Q: What does PET-OMat-S+D3(BJ) (machine-learned potential) give for 2H-MoSSe?
A: The formation energy from the elements is -0.84 eV atom⁻¹.

Task: estimate the TM result for HfSc3Ge4Sb4 (I4mm, #107) (remark: doubtful: it includes the strain energy of another functional's geometry).
Answer: formation energy from the elements -0.61 eV atom⁻¹

Task: estimate the rMS-RPBEl result for cadmium mercury zinc sulfide (CdHgZn2S4) (I-4, #82).
Answer: formation energy from the elements -0.49 eV atom⁻¹

Q: What does HSE06 give for TaNbMoP3 (Amm2) (remark: doubtful: it includes the strain energy of another functional's geometry)?
A: The formation energy from the elements is -1.00 eV atom⁻¹.

Q: What does WC give for KScSe2 (P-3m1) (remark: doubtful: it includes the strain energy of another functional's geometry)?
A: The formation energy from the elements is -1.61 eV atom⁻¹.

Q: What does r2SCAN+SOC give for a 2D sheet of Zr4Se3Te5 (Pm, #6) (1 layer) (remark: doubtful: it includes the strain energy of another functional's geometry)?
A: The formation energy from the elements is -1.23 eV atom⁻¹.

Task: estimate the vdW-DF result for palladium indium mercury selenide (Pd10InHgSe2) (I4/mmm, #139) (remark: doubtful: it includes the strain energy of another functional's geometry).
Answer: formation energy from the elements -0.18 eV atom⁻¹

Task: estimate the vdW-DF-cx result for the Zr-Sc-Sn compound Zr3Sc3Sn2 (Fmmm, #69) (remark: doubtful: it includes the strain energy of another functional's geometry).
Answer: formation energy from the elements -0.44 eV atom⁻¹